Calculated properties

The (11-20) surface of YAuSi (space group P63mc) (6.4 Å film) was studied in MVS (remark: doubtful), where its DOS within ~0.2 eV of E_F equals 0.357 states/eV per atom.

A (11-20) slab of karelianite (vanadium sesquioxide) (9.5 Å thick layer) was studied in vdW-DF, where its DOS within ~0.2 eV of E_F equals 0.653 states/eV per atom, its near-E_F spin polarization equals 85.16 % and its highest spin magnetic moment among all atomic sites equals 2.081 μB.

Within PBEsol, a thin film exposing the (100) face of Ag1 Ca1 Cu1 Si2 (thickness: approx. 8 Å) is found to have a DOS within ~0.2 eV of E_F of 0.350 states/eV per atom.

Within r²SCAN+D3(BJ), dititanium nitride (space group P-31m, no. 162) is found to have a DOS within ~0.2 eV of E_F of 0.744 states/eV per atom.

Within r²SCAN+SOC, C5 Ta4 Zr1 (space group I4/mmm, no. 139) is found to have a DOS within ~0.2 eV of E_F of 0.291 states/eV per atom.

Sc3CoCu2 (space group P4/mmm) was studied in LDA, where its DOS within ~0.2 eV of E_F equals 0.862 states/eV per atom and its highest spin magnetic moment among all atomic sites equals 0.000 μB.

A (110) slab of Cu1 Pt5 (space group C2/m, no. 12) (8.0 Å thick layer) was studied in PBEsol, where its DOS within ~0.2 eV of E_F equals 1.453 states/eV per atom.

Within r²SCAN+SOC, a (010) slab of In2 Sc3 Se6 (space group C2/m, no. 12) (5.8 Å thick layer) is found to have a DOS within ~0.2 eV of E_F of 0.763 states/eV per atom.